RhInSb (F-43m), (110) surface by r2SCAN meta-GGA => ΔE_ads of undissociated H2O at the r²SCAN level -0.38 eV
Ta8Sn (R-3), (2-1-13) slab by r2SCAN meta-GGA => work function Φ 4.67 eV
Zr3NbC2N2 (R-3m), (01-18) surface by r2SCAN meta-GGA => surface formation energy 1.53 J m⁻²
AlS (R3m) by the study of doping limits (r2SCAN+rVV10, against HSE06's band edges) => n-type pinning energy below the CBM -0.87 eV, p-type doping limit above the VBM 0.07 eV
BaMn2O3 (Immm) by HSE06 hybrid DFT => magnetic moment per atom 0.00 Bohr magnetons per atom
LiZrPd6 (P4/mmm) by r2SCAN meta-GGA => rigidity modulus 49 GPa, E-modulus 133 GPa
Ra2Sc2O5 (Pbam) by r2SCAN, without spin-orbit coupling, over all directions => electron effective mass m* 1.23 mₑ
Zr4BN (Imma), (001) slab by r2SCAN meta-GGA => surface formation energy 1.81 J m⁻²